Computed values

compound & system & method & remark & accepting-mode phonon energy ħΩ for charge state +2, along the +2/+1 configuration coordinate [meV] & energy released on relaxing charge state +1 from the equilibrium geometry of charge state +2 to its own [eV] & Huang–Rhys factor in charge state +1, starting from the geometry of charge state +2 & accepting-mode phonon energy ħΩ for charge state +1, along the +2/+1 configuration coordinate [meV] & free-to-bound emission linewidth at 0 K (electron capture in charge state +2) [eV] \\
\hline
β-gallium(III) oxide & vacancy–Ca defect pair (Va$_{\mathrm{Ga}}$–Ca$_{\mathrm{Ga}}$), occupying the Ga(4 O, mean 1.84 Å) and Ga(6 O, mean 2.00 Å) sites, net magnetization 2 μB in charge state +2 and 1 μB in charge state +1, metastable configuration in charge states +2 and +1 & r2SCAN meta-GGA & one charge is never the lowest (negative U); the same atoms are lower as another defect; may be a broken-symmetry spin state; one charge would lose its carrier to a band; such values missed their lab check & 20 & 0.38 & 6.4 & 29 & 0.38 \\